Simulation summary

clean Ge(001)-(2×1) surface, ε$_{xx}$ = ε$_{yy}$ = −3.0%, reaction Ge2H6(g) → GeH3* + GeH3* (dissociative adsorption; the two halves go to facing atoms of two dimer rows) at whichever two nearby dimer atoms give the lowest path (bare Ge and bare Ge), 2.41 nm² cell | transition-state theory on RPBE//r2SCAN+rVV10 (remark: r2SCAN+rVV10 missed its lab check on barriers) | log10 of the rate in s⁻¹ per unoccupied site for gas-phase reactant at 1 Torr crossing the barrier at 300 °C -8.4 | log10 of the rate in s⁻¹ per unoccupied site for gas-phase reactant at 1 Torr crossing the barrier at 400 °C -6.9 | log10 of the rate in s⁻¹ per unoccupied site for gas-phase reactant at 1 Torr crossing the barrier at 500 °C -5.8
Cl-covered Si0.75Ge0.25(001)-2×1, strained to the lattice of Si (−1.0%), reaction H(g) + Cl* → HCl(g) (abstraction by a radical) at a surface Si atom, 2.36 nm² cell | transition-state theory on HSE06-D3(BJ)//r2SCAN+rVV10 with a CCSD(T) cluster correction (remark: r2SCAN+rVV10 missed its lab check on barriers; one random arrangement of the alloy) | log10 of the rate in s⁻¹ per unoccupied site for gas-phase reactant at 1 Torr crossing the barrier at 400 °C 2.1 | log10 of the rate in s⁻¹ per unoccupied site for gas-phase reactant at 1 Torr crossing the barrier at 600 °C 3.1 | log10 of the rate in s⁻¹ per unoccupied site for gas-phase reactant at 1 Torr crossing the barrier at 800 °C 3.6 | log10 of the rate in s⁻¹ per unoccupied site for gas-phase reactant at 1 Torr crossing the barrier at 1000 °C 4.1